Calculated properties

L12 TaCo3 (Pm-3m), Sn substituting for Co, 1 in 24 by DFT-HSE06 -> density of states N(E) averaged over approximately E_F ± 0.4 eV 0.338 states/eV per atom
Pt3Al (Pm-3m) by DFT-HSE06 -> density of states N(E) averaged over approximately E_F ± 0.4 eV 0.486 states/eV per atom
Hf4Co7Ge6 (Im-3m, No. 229) by HSE12s -> density of states N(E) averaged over approximately E_F ± 0.4 eV 0.513 states/eV per atom
Sc2SbSe (R-3m, No. 166), Bi-on-Sc substitution, 1 in 14 by DFT-PBEsol -> density of states N(E) averaged over approximately E_F ± 0.4 eV 0.471 states/eV per atom
Y6C2NTe3 (C2/m, No. 12) by DFT-PBEsol -> density of states N(E) averaged over approximately E_F ± 0.4 eV 0.261 states/eV per atom, polycrystalline shear modulus in the Voigt-Reuss-Hill approximation 60.68 GPa, isotropic Young's modulus in the Voigt–Reuss–Hill (VRH) scheme 150.6 GPa, Poisson's ratio (Hill) 0.241, longitudinal wave speed c_L in a polycrystal 5.331 km s⁻¹, polycrystalline transverse sound velocity 3.115 km s⁻¹
V5As3 (C2/c, No. 15), Ge-on-As substitution (next to 2 As and 8 V), 1 in 12 by HSE12s (remark: doubtful: the average over energy may be far from the value at the Fermi level itself, and can even change the other way) -> density of states N(E) averaged over approximately E_F ± 0.4 eV 0.399 states/eV per atom
Ti2Rh (I4/mmm, No. 139), Ga-on-Rh substitution, 1 in 9 by TM -> density of states N(E) averaged over approximately E_F ± 0.4 eV 0.647 states/eV per atom
Sr2Cu3Se2O2 (I4/mmm), neutral Se vacancy, 36-atom cell by SG4 (remark: doubtful: a missing or small moment may come from starting with too little spin, or none) -> density of states N(E) averaged over approximately E_F ± 0.4 eV 0.301 states/eV per atom
Zr5Si3 (P-31m, No. 162), Sb-on-Si substitution, 1 in 18 by DFT-HSE06 -> density of states N(E) averaged over approximately E_F ± 0.4 eV 0.377 states/eV per atom
ZrTiSeTe3 (Pm, No. 6) by r²SCAN+D3(BJ) -> density of states N(E) averaged over approximately E_F ± 0.4 eV 0.363 states/eV per atom
TiNi (P4/nmm, No. 129) by DFT-PBEsol -> density of states N(E) averaged over approximately E_F ± 0.4 eV 1.189 states/eV per atom
Y5Zn2Bi (I4/mcm) by DFT-r2SCAN -> density of states N(E) averaged over approximately E_F ± 0.4 eV 0.799 states/eV per atom
Fe2Co2PtNi (P3m1), neutral Co-on-Pt antisite, 36-atom cell by DFT-PBEsol -> density of states N(E) averaged over approximately E_F ± 0.4 eV 0.803 states/eV per atom, degree of spin polarisation around E_F -37.80 %, total magnetic moment per cell 59.46 μ_B, maximum spin magnetic moment on a single atom 2.804 μ_B
Mg4Pd3In (P4/mmm, No. 123), Tl-on-In substitution, 25% Tl by DFT-r2SCAN -> density of states N(E) averaged over approximately E_F ± 0.4 eV 0.322 states/eV per atom
Ba2Nb5O9 (P4/mmm, No. 123) by v2-sregTM -> density of states N(E) averaged over approximately E_F ± 0.4 eV 0.197 states/eV per atom
Cu11Sb3 (Pm, No. 6), Pd-on-Cu substitution (site 6 of 6), 1 in 22 by rev-vdW-DF2 -> density of states N(E) averaged over approximately E_F ± 0.4 eV 0.269 states/eV per atom